Computed values

GaPSe4 (space group P-42c), at 1 GPa | DFT-LDA | computed energy band gap: 1.20 eV
zirconium silicate (space group P6_3mc, No. 186) | GW (G0W0 from HSE06) | computed energy band gap: 7.44 eV; vs experiment: ZrSiO4 (body-centred tetragonal, I41/amd): band gap = 6.5 eV (approximate experimental value)
Bi3Cd2Ba4As (space group Cm, No. 8) | PBE0 | computed energy band gap: 0.94 eV
In5P2Bi3 (space group I-4m2, No. 119) | HISS | computed energy band gap: 0.00 eV
Zr6CN5 (space group P-31m), on the lattice of Nb6CN5 | r²SCAN | computed energy band gap: 0.00 eV
Ge4Sn2S4TeSe (space group Cm, No. 8), (001) plane strained biaxially by -1.5% | GGA-PBEsol | computed energy band gap: 0.00 eV
KIrF6 (space group R-3m) | HSE | computed energy band gap: 1.88 eV
ZnMg2Te3 (space group P6_3/mcm, No. 193) | HSEsol | computed energy band gap: 1.46 eV
inverse spinel magnesium orthostannate (space group Imma, No. 74) | AM05 | computed energy band gap: 2.83 eV
NiIrW2 (space group Pmm2, No. 25) | HISS | computed energy band gap: 0.00 eV
AlBN2 (space group P-4m2, No. 115), under an applied pressure of 2.5 GPa | B3PW91 | computed energy band gap: 4.35 eV
GaRhTiMg (space group F-43m, No. 216) | optB88-vdW | computed energy band gap: 0.68 eV